Calculated properties

Formula, System, Functional, Remark, Result
Nb in place of one Cu atom 3.7 Å below the Cu(110) surface, -, BEEF-vdW on rescaled rev-vdW-DF2 geometries, the same calculation in rev-vdW-DF2 missed its lab check on pure metals, Nb_Cu defect formation energy with chemical potentials from solid Nb and solid Cu 1.21 eV
C-type lanthanum oxide, sodium interstitial (Na_i), DD-RSH-CAM, a lower state may be missing; this method missed its lab check, highest stable defect charge state 1 e; lowest stable net charge 0.00 e